Calculated properties

## iridium gallium germanide (IrGaGe) (space group F-43m, #216)
PBEsol results
formation energy: -0.29 eV per atom

## intermetallic TiNbAl6 (space group C2/m, #12)
HSE06 results
remark: doubtful: it includes the strain energy of another functional's geometry
formation energy: -0.48 eV per atom

## intermetallic SrNiAuZn (space group R3m, #160)
PBEsol results
formation energy: -0.34 eV per atom

## intermetallic ScHfZnSn (space group P4mm, #99)
LDA results
remark: doubtful: it includes the strain energy of another functional's geometry
formation energy: -0.31 eV per atom

## intermetallic TiCdGa2 (space group P4/mmm, #123)
MS2 results
remark: doubtful: it includes the strain energy of another functional's geometry
formation energy: -0.31 eV per atom

## Cd2Hg2STe3 (space group P3m1)
vdW-DF3-opt1 results
formation energy: -0.26 eV per atom

## CuGaC4N4 (space group P-43m, #215)
HSE06 results
remark: doubtful: it includes the strain energy of another functional's geometry
formation energy: 0.32 eV per atom

## In4Si3GeO14 (space group R-3m)
r²SCAN results
formation energy: -2.26 eV per atom